Computed values

Calculations on TiW₂C₂ (space group No. 71) with HSE12s+SOC yield a DOS within ~0.2 eV of EF of 0.345 states/eV per atom. With WC, we obtain for ZnY₂ScC (space group No. 123) a DOS within ~0.2 eV of EF of 0.849 states/eV per atom. Calculations on La₂GaSi₂ (space group No. 127) (at the lattice parameters of Y₂GaSi₂) with DFT-PBEsol yield a DOS within ~0.2 eV of EF of 0.428 states/eV per atom. Calculations on Na₂MoBr₆ (space group No. 148) (-4.5% [112̄0] uniaxial strain, lateral dimensions fixed) with rVV10 yield a DOS within ~0.2 eV of EF of 0.573 states/eV per atom, a spin polarization near EF of 100 %, a largest atomic spin magnetic moment of 1.651 μ_B, a ΔE vs. the undeformed cell of 6.511 meV/atom and a uniaxial stress (tension positive) of -1.756 GPa. Calculations on MgScCu₂ (space group No. 194) (at the lattice parameters of MgLaCu₂) with DFT-HSE06 yield a DOS within ~0.2 eV of EF of 0.603 states/eV per atom. Calculations on CuAg (space group No. 191) (at the lattice parameters of CuIn) with optB86b-vdW yield a DOS within ~0.2 eV of EF of 0.315 states/eV per atom. Calculations on La₂PdCuGe₂ (space group No. 187) (+2.4% [11̄00] uniaxial strain, lateral dimensions fixed) with HISS yield a DOS within ~0.2 eV of EF of 0.335 states/eV per atom, a ΔE vs. the undeformed cell of 6.116 meV/atom and a uniaxial stress (tension positive) of 3.587 GPa. With r²SCAN+rVV10, we obtain for CrNi₅ (space group No. 65) a DOS within ~0.2 eV of EF of 1.025 states/eV per atom, a spin polarization near EF of 5.07 % and a largest atomic spin magnetic moment of 2.426 μ_B. With HSE03+SOC, we obtain for Y₂AgCu₃ (space group No. 99) a DOS within ~0.2 eV of EF of 0.293 states/eV per atom. With DFT-r2SCAN, we obtain for Ca₂PtAu₃ (space group No. 166) (at the lattice parameters of Ca₂PtNi₃) a DOS within ~0.2 eV of EF of 0.429 states/eV per atom, a Drude plasma energy ħω_p averaged over directions of 4.877 eV, a Drude ħω_p (ab-plane component) of 5.119 eV, a ħω_p,c of 4.352 eV, a mean ρ0 × λ over crystal directions of 12.32 10⁻¹⁶ Ω m² and a ρλ figure of merit for basal-plane transport of 11.32 10⁻¹⁶ Ω m². Calculations on ScZrRhCu (space group F-43m) (at 12 GPa) with r²SCAN+D3(BJ)-ATM yield a DOS within ~0.2 eV of EF of 0.647 states/eV per atom and a ⟨vF⟩ of 4.398 10⁵ m/s. Calculations on Ni₂In₃ (space group No. 164) (ε_[112̄0] = -0.8%, uniaxial) with r²SCAN+rVV10 yield a DOS within ~0.2 eV of EF of 0.307 states/eV per atom, a ΔE vs. the undeformed cell of 0.440 meV/atom and a uniaxial stress (tension positive) of -1.051 GPa. With OFR2, we obtain for Ba2CuO3 (space group Immm) (+1.5% biaxial strain in the (001) plane, other dimensions held) a DOS within ~0.2 eV of EF of 0.118 states/eV per atom. With DFT-r2SCAN, we obtain for V5Pd (space group Cmmm) (-2.25% uniaxial strain along [001], other dimensions held) a DOS within ~0.2 eV of EF of 0.818 states/eV per atom, a ΔE vs. the undeformed cell of 6.528 meV/atom and a uniaxial stress (tension positive) of -7.392 GPa. Calculations on TaMoVCrC2 (space group P4mm) with vdW-DF3-opt1 yield a DOS within ~0.2 eV of EF of 0.524 states/eV per atom. With rSCAN, we obtain for Mg₂ScZrAu₂In₂ (space group No. 115) a DOS within ~0.2 eV of EF of 0.327 states/eV per atom. With r²SCAN+rVV10, we obtain for CrB4 (space group Immm) (-1.6% biaxial strain in the (001) plane) a DOS within ~0.2 eV of EF of 0.079 states/eV per atom, a ΔE vs. the undeformed cell of 8.251 meV/atom and an average in-plane normal stress (+ tensile, − compressive) of -11.68 GPa. Calculations on SrCaAuAg (space group No. 216) with DFT-PBEsol yield a DOS within ~0.2 eV of EF of 0.702 states/eV per atom, a ⟨vF⟩ of 6.085 10⁵ m/s, an isotropic shear modulus μ (Hill approximation) of 17.65 GPa, a Young's modulus (Voigt–Reuss–Hill average) of 46.69 GPa, a c11 of 64.99 GPa and a c12 of 33.18 GPa. With DFT-r2SCAN, we obtain for ordered W₀.₅Mo₀.₅GeSi (space group No. 8) a DOS within ~0.2 eV of EF of 0.100 states/eV per atom, a Drude plasma energy ħω_p averaged over directions of 2.444 eV and a mean ρ0 × λ over crystal directions of 53.78 10⁻¹⁶ Ω m². Calculations on AgCuPS₄ (space group No. 82) (biaxial ε∥ = -1.5%, (001) plane) with AM05 yield a DOS within ~0.2 eV of EF of 0.708 states/eV per atom. With v2-sregTM, we obtain for Ca₂FeWO₆ (space group No. 225) (remark: doubtful: the run may have ended in a false, metastable or unconverged electronic or spin state) a DOS within ~0.2 eV of EF of 0.572 states/eV per atom, a spin polarization near EF of -32.09 % and a largest atomic spin magnetic moment of 1.905 μ_B. Calculations on CrB-type ZrSi with MS2 yield a DOS within ~0.2 eV of EF of 0.273 states/eV per atom and a ⟨vF⟩ of 4.985 10⁵ m/s. Calculations on Y₃AsTe₂ (space group No. 164) (biaxial ε∥ = -0.75%, (0001) plane) with r²SCAN+SOC yield a DOS within ~0.2 eV of EF of 0.446 states/eV per atom, a ΔE vs. the undeformed cell of 0.970 meV/atom and an average in-plane normal stress (+ tensile, − compressive) of -0.765 GPa. With PBEsol+SOC, we obtain for CoPt₈ (space group No. 139) (at 15 gigapascals) a DOS within ~0.2 eV of EF of 1.339 states/eV per atom, a largest atomic spin magnetic moment of 1.968 μ_B and a maximum magnitude of the site-projected orbital moment of 0.042 μ_B.